With SCAN+rVV10, we obtain for the monoclinic BBaCuSe3(001) surface (space group C2/m) (t_film = 21.2 Å) an ionization energy of 4.49 eV.
Calculations on the monoclinic K4O4Th(010) surface (space group C2/m) (t_film = 5.6 Å) with r2SCAN yield an ionization energy of 2.27 eV.
With HSE06, we obtain for the tetragonal Ga2GeTe(110) surface (space group I-42d) (t_film = 4.2 Å) an ionization energy of 5.39 eV.
Calculations on the tetragonal Cr2O6Te(001) surface (space group P42/mnm) (t_film = 4.6 Å) with r2SCAN yield an ionization energy of 4.67 eV.